Compound, Space group, Case, Method, Electron affinity [eV], experimental value
orthorhombic Si2CN4 (100), #41, 13.8-Å-thick slab, PW91, 2.9, -
rhombohedral LiAgCl2 (11-20), #160, 6.0-Å-thick slab, DFT-HSE06, 3.1, -
LaLuS3, P21/m, "(100) surface, 13.7 Å film", PBE+D3(BJ), 3.4, -
HfZrSe2S2, -, sheet, DFT-PBE, 5.3, -
lithium magnesium nitride, -, "thin film exposing the (101) face, film thickness ~12 Å", DFT-PBE, 1.9, -
trigonal In3PAs2 (11-20), #156, 4.3-Å-thick slab, DFT (LDA), 3.7, -
In2PSb, P3m1, "(11-20) surface, 8.9 Å film", DFT-HSE06, 3.7, -
B2 caesium iodide (110), -, 9.9-Å-thick slab, DFT-PBE, 1.6, CsI (Pm-3m): electron affinity = 0.1 eV
SnPtS4, Imma, "(110) surface, 10.2 Å film", SCAN, 5.2, -
wurtzite InN, P63mc, "(10-10) surface, 9.3 Å film", DFT-HSE06, 4.7, InN (P63mc): electron affinity = 5.8 eV (approximate value)
tetragonal Mg2SnSiN4 (100), #82, 9.4-Å-thick slab, DFT-PBEsol, 5.1, -
tetragonal SrC2, I4/mmm, "(110) surface, 8.7 Å film", DFT-PBE, 2.8, -